Compound	Symmetry	Theory	Longitudinal sound velocity vl (polycrystalline) [km/s]	Speed of sound (shear waves, polycrystal) [km/s]	Debye temperature from elastic constants [K]
RuPtRhAl₃	Amm2, No. 38	PBEsol	5.628	3.081	424.2
Ta₂Nb₂CN	Pm, No. 6	PBEsol	6.132	3.388	471.8
Cd₂ScIn₃O₈	R-3m, No. 166	PBEsol	5.626	2.671	374.5
V₂SiGe	P2₁, No. 4	HSE06	6.712	3.400	477.2